Computed values

rev-vdW-DF2 predicts that MgSn<sub>3</sub>O<sub>4</sub> in P4mm has a formation energy of -1.69 eV per atom.
PET-OMAD-S (machine-learned potential) gives Sr<sub>2</sub>Zn<sub>4</sub>TlIn in R-3m a formation energy of -0.17 eV per atom.
r2SCAN predicts that Cs<sub>2</sub>SeBrF<sub>6</sub> in Fm-3m has a formation energy of -2.06 eV per atom.
PET-MAD-S 1.6 (machine-learned potential) predicts that Cs<sub>2</sub>CuGaI<sub>6</sub> in Fm-3m has a formation energy of -1.07 eV per atom.
PET-OMat-S+D3(BJ) (machine-learned potential) predicts that Cd<sub>2</sub>Ti<sub>2</sub>P<sub>3</sub>Cl<sub>3</sub> in C2/m has a formation energy of -0.70 eV per atom.
LDA gives SnHgSeTe in Pm (remark: doubtful: it includes the strain energy of another functional's geometry) a formation energy of -0.16 eV per atom.
PBEsol predicts that VNbCN in P3m1 has a formation energy of -0.75 eV per atom.
rev-vdW-DF2 predicts that Hf2ZrTiSi4 in Pm (remark: doubtful: it includes the strain energy of another functional's geometry) has a formation energy of -0.82 eV per atom.
PBE gives a 2D sheet of SnZnPCl a formation energy of -0.16 eV per atom.
BLYP gives RuCo in P3m1 (remark: doubtful: it includes the strain energy of another functional's geometry) a formation energy of 0.22 eV per atom.
PBE gives Y<sub>3</sub>VCo<sub>8</sub> in R3m a formation energy of -0.15 eV per atom.
rSCAN predicts that pyrite IrO<sub>2</sub> (remark: doubtful: it includes the strain energy of another functional's geometry) has a formation energy of -0.89 eV per atom. Experiment gives IrO2 (tetragonal, P42/mnm) a formation enthalpy of -242 kJ/mol.